Computed values

We ran DFT-r2SCAN on Rh at the Si position (Rh_Si) in 4H-SiC (h configuration on the Si sublattice, M(q = -1) = 2 μ_B, M(q = -2) = 3 μ_B) (remark: such barriers missed their lab check, and real ones can be far lower) and found that its classical activation energy for electron capture at charge -1, from the CC diagram is 0.00 eV and its non-radiative electron-capture barrier by Marcus theory, starting from charge state -1 is 0.00 eV.

When Mn at the Ga position (Mn_Ga) in InGaZnO₄ (P2/m) (cation-ordered structure, total magnetic moment 4 μB for q = 0 and 5 μB for q = -1) is calculated with HISS (remark: such barriers missed their lab check, and real ones can be far lower), the classical activation energy for electron capture at charge 0, from the CC diagram is 0.08 eV, the non-radiative electron-capture barrier by Marcus theory, starting from charge state 0 is 0.08 eV, the classical barrier to hole trapping by the defect in charge state -1, from configuration-coordinate curves is 0.49 eV and the non-radiative hole-capture barrier by Marcus theory, starting from charge state -1 is 0.37 eV.

When Pd on Ga's site in wurtzite GaN (P63mc) (net spin 3 μB at charge 0 and 2 μB at charge -1) is calculated with DFT-HSE06 (remark: from an extrapolated curve; such barriers missed their lab check, and real ones can be far lower), the classical activation energy for electron capture at charge 0, from the CC diagram is 0.26 eV.

We ran DFT-r2SCAN on Rh at the Hf position (Rh_Hf) in monoclinic HfO₂ (spin state with total moment 0 μB for defect charge -3 and 1 μB for defect charge -4, metastable form of the defect at charge -3) (remark: a lower electronic state was found; one charge is never the lowest (negative U); the host also self-traps holes; such barriers missed their lab check, and real ones can be far lower) and found that its classical barrier to hole trapping by the defect in charge state -4, from configuration-coordinate curves is 2.27 eV and its non-radiative hole-capture barrier by Marcus theory, starting from charge state -4 is 1.23 eV.

When Rh at the Zr position (Rh_Zr) in m-ZrO₂ (M_tot = 0 μ_B at q = -1, M_tot = 1 μ_B at q = -2) is calculated with DFT-r2SCAN (remark: one charge is never the lowest (negative U); the carrier changes its orbital on the way; from an extrapolated curve; such barriers missed their lab check, and real ones can be far lower), the classical activation energy for electron capture at charge -1, from the CC diagram is 0.02 eV.

We ran DFT-r2SCAN on Re at the Si position (Re_Si) in beta-Si₃N₄ (P6₃/m) (M_tot = 1 μ_B at q = -2, M_tot = 0 μ_B at q = -3) (remark: one charge is never the lowest (negative U); such barriers missed their lab check, and real ones can be far lower) and found that its classical activation energy for electron capture at charge -2, from the CC diagram is 0.32 eV, its non-radiative electron-capture barrier by Marcus theory, starting from charge state -2 is 0.30 eV and its non-radiative hole-capture barrier by Marcus theory, starting from charge state -3 is 1.68 eV.

When interstitial Ir in alpha-Al2O3 (R-3c) (net spin 1 μB at charge 0 and 0 μB at charge -1, in a metastable form at charge 0) is calculated with DFT-r2SCAN (remark: one charge is never the lowest (negative U); from an extrapolated curve; such barriers missed their lab check, and real ones can be far lower), the classical barrier to hole trapping by the defect in charge state -1, from configuration-coordinate curves is 2.10 eV.

We ran DFT-HSE06 on C at an interstitial site (Cᵢ) in monoclinic Ga₂O₃ (spin state with total moment 1 μB for defect charge +3 and 0 μB for defect charge +2, metastable form of the defect at charge +2) (remark: one charge is never the lowest (negative U); a lower electronic state was found; one vibration describes it poorly; such barriers missed their lab check, and real ones can be far lower) and found that its classical activation energy for electron capture at charge +3, from the CC diagram is 0.00 eV and its non-radiative electron-capture barrier by Marcus theory, starting from charge state +3 is 0.00 eV.